1. MgLa2ZrO6 in No. 14, strontium-for-lanthanum substitution (Sr_La), 1 out of 8: r2SCANh (remark: doubtful: the run may have ended in a false, metastable or unconverged electronic or spin state) calculated widest band gap in the vicinity of the Fermi level 5.570 eV, calculated HOMO-LUMO gap 0.000 eV, maximum site-projected spin moment 0.091 μ_B
2. MoAl5 in No. 182, iridium-for-aluminum substitution (Ir_Al) (site 2 of 3), 1 out of 40: r2SCAN+SOC density of states N(E) averaged over approximately EF ± 0.4 eV 0.270 states/eV per atom